DFT results

- C₁₆H₁₆CuN₂O₅ (P1̄, No. 2): r2SCAN+rVV10 single-crystal elastic constant C45 6.6 GPa, single-crystal elastic constant C46 -2.4 GPa, single-crystal elastic constant C56 -0.5 GPa